[HSE06 ΔSCF on r²SCAN+rVV10 geometries] bare, unpassivated (0001) surface of the α polymorph of Al₂O₃, Cl atom (bonded to O of the surface) of reacted Cl2 (split into Cl (on O) and Cl (on Al)), adsorbed at a surface density of 0.73 × 10¹⁴ per cm² (remark: its lab check passed, but had no case like this; other products may be lower; less sure, as electrons probably drifted into a level that the hole pulls down): Cl 2p3/2 BE (vs. E_vac of the adsorbate-free surface, one-point calibration to experiment) = 205.78 eV
[r²SCAN ΔSCF on r²SCAN+rVV10 geometries] Mo(110) (clean surface), Cl atom (in Cl3Ti; bonded to Ti, and to 2 Mo of the surface; Cl-Ti 2.46 Å, Cl-surface Mo 2.56 to 2.87 Å) of the adsorbed product of the step TiCl4 → TiCl3* + Cl*, adsorbed at a surface density of 0.89 × 10¹⁴ per cm² (remark: its lab check passed, but had no case like this; the product may have lower forms): binding energy Eb of the chlorine 2p3/2 level with respect to the Fermi energy after calibration to one experimental line = 199.27 eV